First-principles data

LAK on r2SCAN geometries run on amorphous gallium-zinc oxide (2:1 Ga:Zn), O atom (of a hydroxyl; neighbours Ga at 1.84 Å (which has 4 O), Ga at 1.92 Å (5 O); H at 0.993 Å; 0.99 Å from the defect) at interstitial H (charge +1; as a hydroxyl; nearest metals Ga at 2.3 Å, Ga at 2.4 Å, Ga at 2.6 Å, Ga at 3.3 Å and Ga at 3.3 Å) (remark: such values missed their lab check; a learned potential made the glass) finished: nuclear quadrupole coupling constant C_Q of ¹⁷O = 7.48 MHz, quadrupolar asymmetry = 0.51
DFT (r2SCAN) run on amorphous oxide with a metal composition of In:Ga:Zn = 1:2:1, O atom (bonded to 2 In, 1 Ga and 1 Zn; 3.12 Å from the defect) at an O vacancy holding one H (charge +1; as H on metal; the missing O was bonded to 2 Ga and 1 Zn; nearest metals Ga at 1.7 Å, Zn at 2.2 Å, Ga at 2.9 Å, Ga at 3.0 Å and Zn at 3.3 Å) (remark: such values missed their lab check; a learned potential made the glass; includes a lasting rearrangement of the glass) finished: nuclear quadrupole coupling constant C_Q of ¹⁷O = 4.72 MHz, quadrupolar asymmetry = 0.14